DFT results

GGA-PBEsol run on MgKSbCl6 in P312 finished: static dielectric constant = 8.8
OFR2 run on OsP4 in C222_1 finished: ΔE_f = -0.40 eV per atom
PBEsol+D3(BJ) run on AlBP2 in P-4m2, -1.5% uniaxial deformation along [110] finished: volume per atom = 15.3 Å³/atom
r2SCAN+SOC run on Mg3Sc2Ru in P4/mmm finished: D(E) averaged from about 0.2 eV below to about 0.2 eV above E_F = 0.406 states/eV per atom